| compound | space group | system | theory | remark | result |
|---|---|---|---|---|---|
| dissociative electron capture by gaseous SnHI2 to give SnHI + I⁻ | - | - | B2GP-PLYP-D3(BJ)//ωB97X-D3(BJ) | not checked against measurements | thermochemical threshold energy at 0 K -1.53 eV |
| ScAl3 | #221 | Fe_{Al} center, element-rich limits at μi = μi(pure element) or where a vacancy formation energy reaches zero, other compounds neglected | RPBE on r²SCAN geometries | not checked against measurements | solution energy (Al-rich, Fe from bulk Fe) 0.32 eV; solution energy (Sc-rich, Fe from bulk Fe) -0.26 eV |
| CF3CF⁻ formation by electron attachment to gas-phase C2F5 with loss of a neutral fluorine atom | - | parent molecule: pentafluoroethyl radical | ωB97M-V//ωB97X-D3(BJ) | not checked against measurements | thermochemical threshold energy at 0 K 2.92 eV |
| bare Ru(0001) | - | Cl atom (bonded to 3 Ru of the surface; one of 2 alike) of reacted WCl5 (split into Cl3W (on Ru) and 2 × Cl (on Ru)), coverage 0.99 per nm² | PBEsol ΔSCF on r²SCAN+rVV10 geometries | its lab check passed, but had no case like this; other products may be lower | core-level Cl 2p3/2 binding energy (from the Fermi level, calibrated to one measured line) 198.92 eV |
| coherently strained Al0.5Ga0.5N on GaN(0001) | - | N atom (bonded to 4 Ga at 1.94 to 1.95 Å; 1.0 Å into the GaN from the interface at the N face (000-1) of GaN) in a stack | PBEsol ΔSCF on HSE06 geometries | atoms' shifts narrowly missed their lab check; one small model of the interface; the alloy is an ordered stand-in | core-level N 1s binding-energy shift (relative to the mean line inside the GaN) -0.09 eV; initial-state part of the N 1s shift (relative to the mean line inside the GaN) -0.11 eV; final-state (screening) part of the N 1s shift (relative to the mean line inside the GaN) 0.02 eV |
| layered hexagonal (held flat) ZnO with Mg on 66.7% of the cation sites | - | clamped to the wurtzite phase's (0001) plane at +2% biaxial strain, one quasi-random Mg32Zn16O48 cell | DFT (LDA) | not checked against measurements | lattice constant a 3.293 Å; lattice constant c 4.365 Å |
| OH-terminated amorphous HfO2 (6.7 OH nm⁻²) | - | tetrakis(dimethylamido)hafnium adsorbed on a full inhibitor layer of (diethylamino)trimethylsilane (bound by SiMe3(NEt2) + H* → SiC3H9* + C4H11N; 2.5 per nm²), less one molecule per cell,, 1.19 nm² supercell | transition-state theory on ωB97M-V//r²SCAN+rVV10 | not checked against measurements; one patch of a glass that a learned potential made; with estimated vibrations | Arrhenius activation energy of molecular desorption (250 °C) 1.04 eV; log10 of the rate constant of molecular desorption in s⁻¹ (150 °C) 6.7; log10 of the rate constant of molecular desorption in s⁻¹ (250 °C) 9.1; log10 of the rate constant of molecular desorption in s⁻¹ (350 °C) 10.7 |
| gas-phase reaction [InI3]2 → 2 InI3 | - | - | PBE0-D3(BJ) | - | dissociation enthalpy at 298 K 101.6 kJ/mol; reaction entropy at 298 K and 1 bar 176 J/(mol K) |